{"formula": "K2Mo2O7", "sg": "P-1", "xc": "r2SCANh", "ε(0)": 10.3, "experimental value": "static permittivity 9.8 (ceramic, microwave, cold sintered, 94.1% dense)"}